Computed values

When the SrMoO3(001)/wz-Al0.67Sc0.33N(0001)/SrMoO3(001) heterostructure in short circuit with MoO2 electrode termination at both interfaces (8 cation planes thick, ordered alloy with zigzag chains of the rarer cation, cubic perovskite SrMoO3 strained to fit the film, single domain, polarity named as it started, at the interface that the polarization points toward) is calculated with r2SCAN+rVV10 (remark: not checked against measurements; the film didn't stay uniform, so its phase and any polarization are only the starting ones; an electrode reconstructed; an interface reacted), the areal density of contacts from the film's N to the electrode's Mo is 6.0 per nm², the shortest length of contacts from the film's N to the electrode's Mo is 2.27 Å, the mean length of contacts from the film's N to the electrode's Mo is 2.37 Å, the areal density of contacts from the film's Al to the electrode's Mo is 12.1 per nm², the shortest length of contacts from the film's Al to the electrode's Mo is 2.48 Å and the mean length of contacts from the film's Al to the electrode's Mo is 2.78 Å.